Compound & Space group & Functional & m$_e$* [m0] \\
\hline
CaC2O4·H2O & P21/c & r2SCAN+rVV10 & 5.70 \\
Y$_2$CSe & P6$_3$/mmc & r2SCAN & 0.29 \\